{"formula": "PNbO₄", "sg": "I4₁/a", "xc": "r²SCAN+rVV10", "enthalpy of formation [eV/atom]": -2.23}
{"formula": "AgYSi", "sg": "P6₃mc", "xc": "DFT (PBEsol)", "enthalpy of formation [eV/atom]": -0.63}
{"formula": "In₃AlO₄F₄", "sg": "P3m1", "xc": "DFT (r2SCAN)", "bulk modulus K [GPa]": 125}
{"formula": "NbIn₂CsTe₄", "sg": "I4̄2m", "xc": "DFT (r2SCAN)", "enthalpy of formation [eV/atom]": -0.56}
{"formula": "ZnTiO₃ (zinc metatitanate)", "sg": "P1̄", "case": "(001) plane strained biaxially by +2%", "xc": "DFT (r2SCAN)", "maximum distance from O to its first-shell neighbors [Å]": 2.247, "out-of-plane strain ε⊥ for the (001) orientation [%]": -2.186}
{"formula": "isoferroplatinum (Pt₃Fe)", "case": "[110] axis strained uniaxially by -1.5%", "xc": "MACE-MPA-0 (machine-learned potential)", "remark": "not the ground state", "E_strain [meV per atom]": 3.171, "uniaxial stress (tension positive) [GPa]": -4.688}
{"formula": "Sn₂HfS₆", "sg": "P3̄m1", "xc": "DSH", "computed lowest direct bandgap [eV]": 2.843}
{"formula": "InAlN2", "sg": "P3m1", "case": "-1.6% uniaxial strain along [1-100]", "xc": "DD-r²SCANH", "computed lowest direct bandgap [eV]": 2.336, "experiment": "Al0.5In0.5N (alloy, wurtzite, P63mc): optical gap 2.56 eV (film, sputtered on sapphire, degenerate n-type 10^20-10^21 cm-3, Burstein-Moss shifted)"}
{"formula": "NiCo₂Ta", "sg": "P4/mmm", "xc": "hybrid DFT (HSE06)", "volume [Å3/atom]": 12.1}
{"formula": "AlP", "sg": "P42/mnm", "xc": "GW (G₀W₀@PBE)", "computed lowest direct bandgap [eV]": 2.649, "experiment": "AlP (F-43m): smallest direct gap 3.6 eV (298 K)"}
{"formula": "RhMgCsCl₆", "sg": "P312", "xc": "N12-SX", "computed band-gap energy [eV]": 3.74}
{"formula": "Pt3Pd3Ag3CdIn2", "sg": "Cmm2", "xc": "MS-B86bl", "average DOS within approximately ±0.4 eV of the Fermi level [states/eV per atom]": 0.287}